Ag2SrTe2 (space group C2/c); r²SCAN; orientationally averaged effective hole mass (harmonic average) 0.463 m_0
GePb4Se4Te (space group R3m); HSE; theoretical band gap 0.7 eV